Calculated properties

We ran rev-vdW-DF2 on CH3CH2CH2C on Ir(211) (remark: this method missed its lab check) and found that its ΔE_form (ref. CH4(g) and H2(g)) is 1.80 eV.
When adsorbed TiF2 on Si-terminated C54-TiSi2(111) is calculated with rev-vdW-DF2 (remark: this method missed its lab check), the formation energy (reference species: Ti(s), HF(g), H2(g)) is -3.53 eV.